First-principles data

We ran r2SCAN+rVV10 and r2SCAN on Cd₄Te₃S (Pmm2, no. 25) and found that its largest longitudinal e is 0.16 C/m², its largest longitudinal d is 3.9 pC/N, its largest shear d is 7.1 pC/N, its size of hydrostatic d is 0.2 pC/N, its largest longitudinal g is 42.0 mV m/N and its largest thickness coupling k2 is 0.4 %. When K6CdO4 (P63mc) is calculated with r²SCAN (remark: signs depend on the cell's orientation), the piezoelectric stress coefficient (e15) is 0.10 C/m², the piezoelectric stress coefficient (e31) is 0.10 C/m² and the piezoelectric stress coefficient (e33) is -0.24 C/m². When n-type carriers in orthorhombic zinc monoantimonide (Pbca, no. 61) is calculated with r2SCAN+SOC (remark: The undoped crystal's own electrons and holes change the coefficient by 10 μV/K or more up to 10¹⁹ per cm³ at 600 K and up to 10¹⁹ at 900 K, and the second set's often at heavier doping and lower temperature too. Those values hang on the gap, and on giving electrons and holes the same relaxation time. r2SCAN usually makes a gap too narrow. HSE06 gives these bands a gap of 0.57 eV), the Seebeck coefficient at 900 K (doping 1e+18 per cm³) is -100 μV/K, the Seebeck coefficient at 900 K (doping 1e+19 per cm³) is -249 μV/K, the Seebeck coefficient at 900 K (doping 1e+20 per cm³) is -244 μV/K and the Seebeck coefficient at 900 K (doping 1e+21 per cm³) is -117 μV/K. We ran r2SCAN+rVV10 on Ba2Mg2P3 (C2/m) (remark: without LO-TO splitting) and found that its top optical phonon is 397 cm⁻¹. When LaOsSi₃ (I4mm, no. 107) is calculated with r²SCAN, the superconducting temperature at other mu star (0.10) is 3.2 K and the superconducting temperature at other mu star (0.16) is 1.1 K. We ran HSE06+SOC on InSbSe₄ (P2/m, no. 10) and found that its undoped Seebeck coefficient (best conducting, 300 K) is 195 μV/K, its undoped Seebeck coefficient (best conducting, 600 K) is 126 μV/K, its undoped Seebeck coefficient (best conducting, 900 K) is -155 μV/K, its undoped Seebeck coefficient (second, 300 K) is -263 μV/K, its undoped Seebeck coefficient (second, 600 K) is -190 μV/K and its undoped Seebeck coefficient (second, 900 K) is 72 μV/K. We ran r²SCAN on BaCu(CO₃)F₂ (P6₃/m, no. 176) and found that its rms displacement along one axis at 298 K (Ba) is 0.094 Å, its rms displacement along one axis at 298 K (Cu) is 0.096 Å, its rms displacement along one axis at 298 K (C) is 0.083 Å, its rms displacement along one axis at 298 K (O) is 0.099 Å and its rms displacement along one axis at 298 K (F) is 0.120 Å. We ran HSE06+SOC on n-type carriers in CaP₇ (P2₁/c, no. 14) and found that its Seebeck coefficient at 600 K (doping 1e+18 per cm³) is -595 μV/K, its Seebeck coefficient at 600 K (doping 1e+19 per cm³) is -398 μV/K, its Seebeck coefficient at 600 K (doping 1e+20 per cm³) is -210 μV/K and its Seebeck coefficient at 600 K (doping 1e+21 per cm³) is -76 μV/K.